First-principles data

wurtzite GaN (space group P63mc), B on N's site | r2SCAN | Bader charge of the B atom (defect charge +4): 2.20 e | Bader charge of the B atom (defect charge 0): -0.89 e | Bader charge of the B atom (defect charge -1): -0.99 e | Bader charge of the B atom (defect charge -2): -1.04 e
monoclinic P21/c HfO2, in-plane lattice fixed to the polar phase's (001) plane at +3% biaxial strain, most stable orientation of this phase | r2SCAN (remark: not checked against measurements) | shortest edge of the pseudocubic cell: 5.089 Å | middle edge of the pseudocubic cell: 5.181 Å | longest edge of the pseudocubic cell: 5.404 Å
substitutional chlorine impurity (Cl_O) in amorphous In-Ga-Zn-O of composition In:Ga:Zn = 1:3:2, host O site with Ga/Zn/Ga/Zn neighbours originally at 1.84/1.98/2.01/2.16 Å, EF at CB minimum, w.r.t. ½Cl2 and ½O2 | HSE06 (relaxed in HSE06) (remark: a learned potential made the glass; not checked against measurements; one site in one model; the ion has left its site, so it's more like an interstitial near a neutral vacancy) | formation energy (charge -1): 3.60 eV
InP(110) + 12.2 H/nm² (adsorbed on the bare surface), removal of one surface atom as InH3(g), lateral cell area of 1.47 nm² | rev-vdW-DF2//r²SCAN+rVV10 (remark: not checked against measurements; a rebuilt layer, which a real surface needn't reach; an upper bound) | removal energy (at the easiest site found, with any ligands taken from the surface): 2.77 eV
the aqueous cleavage of the Si-O bond of SiF3-OSi(OH)F2 (a cluster model of SiO2) by F⁻, 3 further explicit waters, etchant at 1 mol/L, associative path | LC-ωPBE-D3(BJ)/SMD//B3LYP-D4 (remark: this method missed its lab check) | Gibbs energy barrier at 25 °C (largest rise from the reactants or any minimum reached first): 44.6 kJ/mol | log10 of the Eyring rate per bond in s⁻¹ (25 °C, 1 mol/L of etchant): 5.0
La_Hf–V_O complex at the 180° (110) domain wall in orthorhombic Pca2_1 HfO2, with the tetragonal pattern reversed and the polar layers in register, charge +1, defect at (0, 0, 0) and (0.25, -0.25, 0.25) of the non-polar parent's cell, 3-fold O site, one defect per 73 Å² of wall | r²SCAN+rVV10 (remark: not checked against measurements; the wall slides freely from some places; uncorrected for its images' field, which can attract the wall) | binding energy to the wall (positive if they attract): 1.121 eV
ion-pair production in the gas phase (e + InClBr → InBr⁺ + Cl⁻ + e) | r²SCAN-D4//ωB97X-D3(BJ) (remark: not checked against measurements) | thermochemical threshold energy at 0 K: 7.69 eV
amorphous quaternary In-Ga-Mg-O oxide, In:Ga:Mg = 1:1:1 by atom count | HSE06 (remark: a learned potential made the glass; not checked against measurements) | share of the highest filled state on In: 3 % | share of the highest filled state on Ga: 1 % | share of the highest filled state on Mg: 2 % | share of the highest filled state on O: 95 %